Calculated properties

We ran PBEsol on Pt3Ni5Ge3Si5 in Pm, no. 6 ((001) in-plane biaxial strain of +1.5%, no out-of-plane cell relaxation) and found that its density of states within about 0.4 eV of the Fermi level is 0.311 states/eV per atom, its energy relative to the unstrained cell is 7.236 meV/atom and its mean in-plane stress, positive in tension is 5.617 GPa.
We ran PBE+D3(BJ) on Sc3B5Sb8 in P3m1, no. 156 and found that its density of states within about 0.4 eV of the Fermi level is 0.559 states/eV per atom.